DFT results

formula, space group, case, functional, remark, result
"gadolinium-doped zinc blende GaN, 33.3 at.% on the cation sublattice", -, "stress-free, Ga32Gd16N48 SQS supercell, one configuration", r2SCAN, not checked against measurements, "energy difference from the wurtzite phase, E − E_wurtzite 63.5 meV per formula unit"
SiO/Mo(111), -, -, detailed balance with unit sticking on RPBE//rev-vdW-DF2, the same calculation in rev-vdW-DF2 missed its lab check on binding energies, log₁₀ of the desorption rate coefficient in s⁻¹ at 200 °C -21.7; log₁₀ of the desorption rate coefficient in s⁻¹ at 300 °C -15.1; log₁₀ of the desorption rate coefficient in s⁻¹ at 400 °C -10.4
one Hf atom on free-standing pristine monolayer 1T-PtS2, -, -, rev-vdW-DF2 on r2SCAN+rVV10 geometries, not checked against measurements, barrier to cross the sheet from its most stable binding site 2.89 eV
fcc Ir(001)/Ir(001) interface with 3.4 × 10¹⁴ O atoms/cm² between the two sides, -, "sequence from the lowest layer up, close-packed atomic rows parallel to each other", PBEsol + Landauer transport, the same calculation in r2SCAN missed its lab check on sharp joins of pure metals; an idealized interface, specific resistance 0.204 fΩ m²; mean electron reflection probability 29.4 %; area-normalized Landauer conductance 1.441 ×10¹⁵ S/m²
"freestanding Hf0.5Zr0.5O2 membrane with (001) faces and 8 cation layers, derived from the tetragonal P42/nmc polymorph", -, "clean slab, Hf and Zr on alternating planes, indexed to a 3.6 × 3.6 × 5.2 Å bulk cell", r2SCAN+rVV10, not checked against measurements, "mean cation Bader charge Q_B in cation layer 1 from the surface, averaged over the upper and lower faces 2.60 e; mean cation Bader charge Q_B in cation layer 2 from the surface, averaged over the upper and lower faces 2.66 e; mean cation Bader charge Q_B in cation layer 3 from the surface, averaged over the upper and lower faces 2.67 e; mean cation Bader charge Q_B in cation layer 4 from the surface, averaged over the upper and lower faces 2.67 e"
(110) face of copper with one tungsten atom incorporated substitutionally in its first atomic layer, -, -, RPBE on rescaled rev-vdW-DF2 geometries, "the same calculation in rev-vdW-DF2 missed its lab check on pure metals; magnetic, but relaxed without spin", "substitution energy E_sub (W on the Cu site, elemental solid reference states) 3.49 eV; E_segr from a like site at 3.7 Å depth to this site (negative if exothermic) 1.41 eV"
4H-silicon carbide, -, "defect pair of an oxygen interstitial defect and a fluorine interstitial defect, 4H polytype, charge -1, Cs symmetry, local vibrational mode: the only one, an asymmetric C-O-Si stretch", HSE06 at r2SCAN's lattice, -, wave number within the harmonic approximation 1219 cm⁻¹
interstitial H near the interface of nitrided SiO2 on 4H-SiC(11-20), -, "3.8 Å inside a-SiO2 from interface 2, coordinated by 1 N (q = +1) or 1 Si (q = -1)", HSE06, one site in one model; its depth differs with its charge; this method missed its lab check, "effective correlation energy U (negative for negative-U behavior), charge state 0 -2.83 eV"
clean MgO(100) surface, -, "etch step HBr(g) → Br (on 1 Mg) + H (on 1 O) (HBr splitting its H-Br bond, starting over Mg and O), surface unit cell of 1.41 nm²", HSE06-D3(BJ)//r2SCAN+rVV10, not checked against measurements, reaction energy from the separated reactants to the product -1.68 eV
"germanium-doped Hf0.5Zr0.5O2 in the polar Pca2_1 phase, Ge on 6.25% of cation sites", -, "(001) film, -3% biaxial strain, Hf15Zr15Ge2O64 SQS cell, homogeneous polarization switching via the tetragonal phase", LDA, the same calculation in r2SCAN+rVV10 missed its lab check; real films switch at far lower fields, "theoretical intrinsic coercivity from the steepest slope of the polarization-reversal path, forward 13.5 MV/cm; intrinsic coercive field for backward switching, from the steepest slope of the energy path 13.8 MV/cm"
"NH2/H-terminated Si(100)-(2×1) (one of each per dimer, all NH2 on the same side of the dimer row)", -, "surface Si atom (bonded to N and 2 Si, and to O of the adsorbate; 1.8 Å below the adsorbate-free surface's top heavy atom) beside reacted MoO2Cl2 (split into Cl2MoO (on N) and O (on Si)), at a coverage of 0.85/nm²", r2SCAN ΔSCF on r2SCAN+rVV10 geometries, "its lab check passed, but had no case like this; other products may be lower", "BE(Si 2p3/2) relative to E_vac of the surface prior to adsorption (single-line experimental calibration) 104.80 eV; Si 2p3/2 core-level shift with respect to the substrate line 1.55 eV; initial-state contribution to the Si 2p3/2 core-level shift relative to the substrate peak 0.92 eV; Si 2p3/2 XPS shift due to final-state effects, measured from the substrate's own peak 0.63 eV"
"HfF4 adsorbed on Ru(0001), with a full layer of H in fcc hollows", -, "coverage 0.99 per nm², intact", r2SCAN+rVV10, -, energy cost of deforming the surface to its adsorbed geometry 0.00 eV; ΔE_def of the adsorbate 0.06 eV; adsorbate-surface interaction energy E_int at the adsorbed geometry -0.50 eV; non-local van der Waals contribution to the adsorption energy -0.29 eV; ΔZPE of adsorption 0.01 eV; top harmonic vibrational wavenumber of the adsorbate 677 cm⁻¹
amorphous sp²-bonded BN, -, "one Ne atom, at one cell's bottleneck, in a ring of 9 B and 9 N atoms, centred 2.17 Å from the nearest atom of the undisturbed glass, closest contact Ne to N 2.36 Å", PBE0-D3(BJ) on r2SCAN+rVV10 geometries, not checked against measurements; the glass is a bond-switching model; counted from a lower form of the glass, "diffusion barrier (highest point on the lowest-barrier path through the glass, relative to the lowest-energy site) 0.62 eV"
lone Ni atom on a substrate-free pristine GaS single layer, -, transition state for permeation through the layer, r2SCAN+rVV10, -, ΔE_def(sheet) 0.52 eV
InAl7N8, Cm, "Ca on In's site, an ordered alloy", DD-RSH-CAM, a lower state may be missing; a further charge may be stable; this method missed its lab check, maximum stable charge state 2 e; minimum stable charge state -1 e
anatase TiO2 supercell of 8 formula units with 1 Ti replaced by In and 1 Li added interstitially, -, "lowest-energy configuration found, zero stress", LDA, the same calculation in r2SCAN+rVV10 missed its lab check; these methods wrongly put other TiO2 phases below rutile, ΔE_tot w.r.t. the rutile-type phase -15.7 meV per formula unit
α-cristobalite SiO2(101) with 4.9 single silanols per nm², -, "reaction O-InMe2* + NH2 → O-InMe(CH2)* + NH3 (hydrogen abstraction by a radical; following O-H* + InMe3 → O-InMe2* + CH4; the grafted In is bonded to one O and one OH of the surface), 1.63 nm² cell", HSE06-D3(BJ)//r2SCAN+rVV10, -, energy of the slab's lowest unoccupied state relative to the vacuum level after reaction and removal of any gas-phase product -2.55 eV
7-atomic-layer Ti-terminated rock-salt TiN(111) interlayer between two C11b-type WSi2(110) slabs, -, "bottom layer first, near-coincidence cell with 3, 7 and 3 surface unit cells, strain no more than 1%, twist angles between neighbouring crystals' close-packed directions θ_1 = 19°, θ_2 = 19°", r2SCAN, an idealized interface, d_interlayer (TiN/top WSi2) 2.32 Å; nearest-neighbor N-Si distance (shortest) across the upper TiN/WSi2 interface 3.43 Å; nearest-neighbor N-W distance (shortest) across the upper TiN/WSi2 interface 3.66 Å; nearest-neighbor Ti-Si distance (shortest) across the upper TiN/WSi2 interface 2.47 Å; nearest-neighbor Ti-W distance (shortest) across the upper TiN/WSi2 interface 2.65 Å
hafnium oxide, Pca21, "hafnium vacancy defect, charge -3, spin 1/2, about C1 symmetry, nucleus: Hf with 7 O at 2.03 to 2.26 Å, 3.2 Å from the atom with the most spin", HSE06, this charge is never the stable one; the electron may be partly the host's own, Voronoi atomic spin population ρ -0.003 electrons; d-orbital spin population in the atom's PAW sphere -0.002 electrons
Si-O cleavage by HF(aq) in SiH2(SiH3)-OH (cluster model of Si), -, "3 additional explicit water molecules, 1 M etchant, associative mechanism", ωB97M-V/C-PCM//B3LYP-D4, this method missed its lab check, "Gibbs free energy of association of the separated reactants into the reactant complex at 25 °C 22.2 kJ/mol; free energy of intermediate 1 (adduct) at 25 °C with respect to the separated reactants 65.3 kJ/mol; relative Gibbs energy of the adduct INT2 (25 °C, separated reactants as zero) 8.6 kJ/mol; G_rel of the product complex (25 °C, reference: infinitely separated reactants) 7.2 kJ/mol"
amorphous InGaZnO4, -, "In atom (neighbours O at 2.04, 2.08, 2.11, 2.14 and 2.19 Å; nearest metal Ga at 2.93 Å; 3.88 Å from the defect) at an O vacancy (charge +2; the missing O was bonded to 1 In and 2 Ga; nearest metals In at 2.1 Å, Ga at 2.6 Å, Ga at 2.7 Å, Ga at 2.8 Å and Zn at 3.0 Å)", LAK ΔSCF on r2SCAN geometries, "not checked against measurements; a learned potential made the glass; includes a lasting rearrangement of the glass; without the cell's charged background, about 0.2 eV higher per unit of positive charge", In 3d core-level binding energy shift relative to the In average in the defect-free film -0.18 eV
gas-phase abstraction pathway from AlF3 + SiH3 to AlF2 + SiH3F, -, -, transition-state theory with Eckart tunneling on r2SCAN-D4//ωB97X-D3(BJ), -, decadic logarithm of the reaction rate constant in cm³ per molecule per second at 100 °C in the high-pressure limit -12.8; decadic logarithm of the reaction rate constant in cm³ per molecule per second at 200 °C in the high-pressure limit -12.8; decadic logarithm of the reaction rate constant in cm³ per molecule per second at 300 °C in the high-pressure limit -12.7; decadic logarithm of the reaction rate constant in cm³ per molecule per second at 400 °C in the high-pressure limit -12.7
gaseous SnH(OMe)2, -, name: hydridodimethoxotin, binary-encounter-Bethe (BEB) theory on Hartree-Fock orbitals with an ωB97M-V threshold, not checked against measurements, peak electron-impact TICS 12.4 Å²; electron kinetic energy at the ionisation cross-section peak (E_peak) 78 eV
bare AlN(10-10), -, "Al atom (in CH3AlCl; bonded to C and Cl, and to 2 N and Al of the surface) of reacted AlMe2Cl (split into CH3AlCl (on Al and N) and CH3 (on Al)), coverage 1.08 per nm²", r2SCAN on r2SCAN+rVV10 geometries, other products may be lower, atoms-in-molecules (AIM) charge on Al in the ground state 2.33 e; Bader charge of Al with the core hole (hole charge included) 2.40 e; gain in QTAIM electron population of the adsorbate due to the core hole (exaggerates the charge transfer) 0.46
the gas-phase reaction ZrCl3(NHiPr) → ZrCl3 + NHiPr, -, -, CCSD(T)//PBE0-D3(BJ), not checked against measurements, bond dissociation enthalpy (BDE) at 298 K 407.0 kJ/mol
"aqueous cleavage of the Si-H bond of SiH-H on an edge of a ten-atom cage cut from silicon and capped with H, as on a (100) face (a cluster model of silicon) by OH⁻", -, "3 additional explicit water molecules, 1 M etchant, associative mechanism", ωB97M-V/SMD//B3LYP-D4, this method missed its lab check, "Gibbs free energy of association of the separated reactants into the reactant complex at 25 °C 28.6 kJ/mol; free energy of the Si–O bond-forming transition state TS1 relative to the isolated reactants at 25 °C 51.4 kJ/mol; free energy of intermediate 1 (adduct) at 25 °C with respect to the separated reactants 19.4 kJ/mol; Gibbs free energy change ΔG on going from the separated reactants to the second TS (Si–H scission) at 25 °C 64.7 kJ/mol; ΔG(IM2) relative to isolated reactants (bond cleaved, new group on central atom, T = 25 °C) 49.3 kJ/mol; G_rel of the product complex (25 °C, reference: infinitely separated reactants) -62.5 kJ/mol"
Al-doped polar orthorhombic ZrO2 (Pca2₁) with Al on 6.25% of cation sites and charge-compensating vacancies on 1.56% of O sites, -, "epitaxially strained to the (001) plane of the polar phase at -2% biaxial strain, in its own lowest-energy orientation, single Zr30Al2O63 SQS", PBEsol, not checked against measurements, shortest axis of the pseudocubic unit cell 4.933 Å; intermediate pseudocubic lattice parameter 5.136 Å; largest pseudocubic lattice parameter 5.259 Å
an interstitial H2 molecule in amorphous In-Ga-Zn oxide (In:Ga:Zn = 3:1:2), -, mean over sites beside voids, HISS, a learned potential made the glass; not checked against measurements, minimum activation energy for one-step splitting of H2 into one metal-bonded H and one OH group at charge 0 0.66 eV; lowest single-hop diffusion barrier for H2 (q = 0) 0.94 eV
H-covered Ge(111) with one H adsorbed on each first-layer Ge atom, -, "recoil ejection of GeH from the surface, single trajectory, recoil energy 7.214 eV, whole GeH group kicked along the outward surface normal, 3 Ge–Ge bonds to the surface, group's Ge atom 1.55 Å below the topmost atom, 1.25 nm² cell, 0 K", r2SCAN molecular dynamics, -, largest slab-atom displacement at the moment the ejected GeH comes clear 0.56 Å
gaseous Si(tBu)Cl2, -, name: (tert-butyl)dichlorosilicon, B2GP-PLYP-D3(BJ)//ωB97X-D3(BJ), -, EA_adiab 2.18 eV
polar orthorhombic (Pca21) ZrO2 with La on 6.25% of the cation sites and H on 3.12% of the anion sites, -, "stress-free, one quasi-random Zr30La2O62H2 cell, single domain, axis 1 the long one and 3 along the polarization as counted from fluorite", PBEsol, not checked against measurements, C11 334 GPa; C22 351 GPa; C33 342 GPa; C23 122 GPa; C13 106 GPa; C12 136 GPa
interstitial H near the interface of Si0.5Ge0.5 strained to Si(001), -, "0.0 Å into the Si from interface 1, bonded to 1 Ge + 1 Si at charge +1, bonded to 1 Si at charge -1", HSE06, one site in one model; this method missed its lab check, "a_iso (73Ge, atom with the most spin, q = 0) -38.2 MHz"